compound & symmetry & case & method & volume per atom [A^3/atom] \\
\hline
Hf2NbTi2C5 & R3m & -1.5% biaxial strain in the (0001) plane & r2SCAN & 11.1 \\
trigonal GaIn2PSb2 & No. 156 & - & PBEsol & 29.5 \\
orthorhombic AgAlF5K & No. 47 & - & PET-OMAD-S+D3(BJ) (machine-learned potential) & 14.4 \\
rhombohedral AlB2InN4 & No. 160 & - & PBEsol & 9.2 \\